With HSE06, we obtain for a substitutional Zr impurity at the Ba site (ZrBa) in scheelite-type BaWO4 in I41/a (1 in 4) a substitution energy E_sub of 5.0 eV.

With r2SCAN+D3(BJ), we obtain for a substitutional In impurity at the Cd site (InCd) (next to 3 S and 1 Te) in Cd3 Mg3 S1 Te5 in P3m1 (1 in 12) (remark: doubtful: the moment doesn't fit the electron count, so bands are partly filled on this k-mesh) a total spin moment per cell of 0.556 μB and a maximum atom-resolved spin moment of 0.136 μB.